compound & case & functional & remark & result \\
\hline
gaseous MoH(cyclo[NSiH2NHSiH2])(MeCp)(CO)(NO) & - & ωB97X-D3(BJ) & - & net dipole moment 3.53 D \\
SiI₂ adsorbed on the mixed cobalt/silicon-terminated (100) face of CoSi already covered with 7.7 oxygen atoms per square nanometer & 1.17 nm² cell & rev-vdW-DF2 & the surface itself rearranges; the layer rearranges into a higher form than its reference, and a lower one may exist; the layer has a lower arrangement that the search missed & net QTAIM charge on the adsorbate 0.20 e; ΔΦ (after minus before adsorption) -0.41 eV; ω_max of the adsorbate (harmonic) 336 cm⁻¹ \\
gaseous ScCl2(NHMe) & - & PBE0-D3(BJ) & - & coordination bond length Sc-Cl, central atom to ligand 2.306 Å; coordination bond length Sc-N, central atom to ligand 1.935 Å; IAO atomic charge at the Sc centre 1.33 e; Q_Bader of the central Sc 1.99 e \\
polar orthorhombic ZrO₂ (space group Pca2_1) with 6.25% of the cations replaced by La and 6.25% by Nb & (001) film at +2% biaxial strain, one quasi-random Zr28La2Nb2O64 cell & r2SCAN+rVV10 & - & mass density ρ 5.906 g/cm^3; effective polar phonon wavenumber 264 cm⁻¹ \\